DFT results

Formula, Space group, System, Theory, Remark, Result
reaction Al(iPr-amd)I2* → Al(iPr-amd)I* + I* on Al/Co-terminated CoAl(110), -, "iPr-amd: N,N'-diisopropylacetamidinate", r2SCAN+rVV10//rev-vdW-DF2, this method puts whole depositions too far uphill; an adsorbate has partly split; a bond is so stretched that an adsorbate may be little more than its pieces; the slab's lower magnetic state isn't used, reaction energy at infinite separation of the adsorbed species -0.39 eV
F at the Σ5 [001] symmetric tilt grain boundary with (210) boundary plane in fcc Ir, -, "substitutional at Ir site, 3.03 solute atoms/nm²", PBEsol + Landauer transport, the same calculation in r2SCAN missed its lab check on pure metals' clean boundaries; the solute changed the boundary's structure, solute-induced increase in specific grain boundary resistance 0.307 fΩ m²; ASR (area-specific resistance) 0.757 fΩ m²; 1 − T̄ (T̄ = mean electron transmission probability) 61.0 %; Landauer G/A 0.8048 ×10¹⁵ S/m²
"polar orthorhombic (Pca2_1) ZrO2, Al on 12.5% of cation sites, Ge on 6.25% of cation sites, compensating O vacancies on 3.12% of O sites", -, "zero stress, one Zr26Al4Ge2O62 special quasirandom structure (SQS)", LDA, not checked against measurements; the polar phase is strongly distorted, tr(ε∞)/3 5.14
amorphous In-Ga-Zn oxide (In:Ga:Zn = 1:3:2), -, "Zn atom (neighbours O at 2.02, 2.07, 2.08, 2.13, 2.19 and 2.33 Å; nearest metal Ga at 2.87 Å), defect-free, quenched sample 2", r2SCAN ΔSCF, not checked against measurements; a learned potential made the glass, Zn 2p binding energy relative to the average for zinc in the defect-free film -0.44 eV
amorphous In-Ga-Zn oxide (In:Ga:Zn = 4:2:3), -, "O atom (bonded to 2 Ga and 2 Zn; 2.71 Å from the defect) at an O vacancy holding one H (charge -1; as H on metal; the missing O was bonded to 2 In and 2 Zn; nearest metals In at 2.1 Å, Zn at 2.2 Å, Zn at 2.3 Å, In at 2.4 Å and In at 2.8 Å)", r2SCAN, "such values missed their lab check; a learned potential made the glass; it may ionize in a larger cell; metals trap two of the electrons, and in HSE06 such forms are almost never as stable as charge +1", ¹⁷O quadrupole coupling C_Q (eQV_zz/h) -3.07 MHz; EFG asymmetry parameter η 0.82
"1,2,4-triazole adsorbed on bare Cu(111)", -, "undissociated, 1.14 molecules/nm²", rev-vdW-DF2, the same calculation in r2SCAN+rVV10 missed its lab check, adsorption energy (negative if bound) -0.78 eV
monoclinic HfO2, -, "tellurium on the oxygen site, O sublattice position coordinated by 3 Hf atoms, mean separation 2.08 Å, total spin magnetization 0 μB (charge state +2), 1 μB (charge state +1)", HSE06, it has rearranged away from the named sites; one charge is never the lowest (negative U), configuration coordinate displacement ΔQ for the +2/+1 transition 5.68 amu^½ Å; largest shift in atomic position between the relaxed +2 and +1 charge states 0.36 angstrom
NaPt3B, P6/mmm, r2SCAN structure, r2SCAN, -, ballistic conductance per unit area across the (0001) plane 0.551 ×10¹⁵ S/m²; ballistic conductance per unit area across the (10-10) plane 0.510 ×10¹⁵ S/m²; ballistic conductance per unit area across the (11-20) plane 0.533 ×10¹⁵ S/m²; ballistic conductance per unit area across the (10-11) plane 0.586 ×10¹⁵ S/m²
bare Ru(0001), -, "reaction Ru(chd)(CO)3 → Ru(chd)(CO)2* + CO* (Ru(chd)(CO)3 = tricarbonyl(1,3-cyclohexadiene)ruthenium) at a full inhibitor layer of trimethoxy(propyl)silane (bound by Si(nPr)(OMe)3 → SiC6H15O3* + ½ H2; 1.9 per nm²), less one molecule per cell,, 1.57 nm² cell", optB88-vdW//r2SCAN+rVV10, not checked against measurements, ΔE_rxn (separated reactants → adsorbed products) -3.73 eV
cubic diamond (C), -, "substitutional chlorine atom, charge +2, spin 1/2, about C3v symmetry, nucleus: C with 4 C at 1.54 to 1.55 Å, 2.54 Å from the atom with the most spin, mean of 6 alike", r2SCAN on HSE06 geometries, -, Voronoi spin population of the atom 0.007 electrons
amorphous-phase In2O3, -, "In atom (bonded to 5 O; to 6 O without the defect; 4.00 Å from the defect) at interstitial H (charge -1; as a hydroxyl; nearest metals In at 2.6 Å, In at 2.7 Å, In at 2.7 Å, In at 2.8 Å and In at 2.9 Å)", r2SCAN, "such values missed their lab check, which had only other elements; a learned potential made the glass; it may ionize in a larger cell; metals trap two of the electrons, and in HSE06 such forms are almost never as stable as charge +1", ¹¹⁵In NMR quadrupolar coupling parameter C_Q 117 MHz; EFG asymmetry parameter η 0.42
Al adatom on Al/Cu-terminated D513 Cu2Al3(10-10), -, "bulk-truncated surface, most stable termination", RPBE, the same calculation in r2SCAN missed its lab check on pure metals' adatoms; this ideal face wouldn't be stable in equilibrium, "Em∥, migration barrier in the [010] direction 0.96 eV; hopping barrier across [010] 0.50 eV"